Simulation summary

Within r²SCAN+rVV10, a shorted metal-ferroelectric-metal structure of Pca2_1 ZrO2(001) with Ti-terminated TiC(111) as top and bottom electrodes (8-cation-layer film, NaCl-type TiC coherently strained to it, single domain, atomically abrupt interfaces, cubic fluorite as the polarization reference) (remark: not checked against measurements) is found to have a minimum in-plane principal strain applied to the electrode to match the film (positive for tension) of -0.6 % and a principal strain ε_max of the electrode constrained to the film lattice (negative if compressive) of -0.4 %.
Within r²SCAN+rVV10, a short-circuit capacitor model of (001) HfO2 in the monoclinic P21/c structure, contacted on both sides by IrO2(100) with O termination (8 cation planes thick, clamped to the polar phase's lattice, twofold axis a along the polar phase's long axis, rutile IrO2 strained to fit the film, abrupt single-domain model) (remark: not checked against measurements) is found to have a minimum in-plane principal strain applied to the electrode to match the film (positive for tension) of -5.1 % and a principal strain ε_max of the electrode constrained to the film lattice (negative if compressive) of -3.4 %.
Within r²SCAN+rVV10, a zero-bias (short-circuit) capacitor with Pt(110) contacts on both sides of a P21/c Hf0.5Zr0.5O2(001) layer (8 cation planes thick, ordered alloy, clamped to the polar phase's lattice, twofold axis a along the polar phase's long axis, fcc Pt strained to fit the film, abrupt single-domain model) (remark: not checked against measurements) is found to have a minimum in-plane principal strain applied to the electrode to match the film (positive for tension) of -5.7 % and a principal strain ε_max of the electrode constrained to the film lattice (negative if compressive) of -4.0 %.
a zero-bias (short-circuit) capacitor with Ir(110) contacts on both faces of a P42/nmc Hf0.5Zr0.5O2(100) layer (8 cation planes thick, ordered alloy, clamped to the polar phase's lattice, pseudocubic indices, fourfold axis in the plane along the polar phase's long axis, fcc Ir strained to fit the film, abrupt single-domain model) was studied in r²SCAN+rVV10 (remark: not checked against measurements), where its minimum in-plane principal strain applied to the electrode to match the film (positive for tension) equals -3.6 % and its principal strain ε_max of the electrode constrained to the film lattice (negative if compressive) equals -1.8 %.